Task: estimate the revPBE result for Ag2GeS3 (space group Cmc21).
Answer: formation energy from the elements -0.2 eV/atom
In the lab, Ag2GeS3 (Cmc21) shows a formation enthalpy of -198 kJ/mol (298 K, EMF).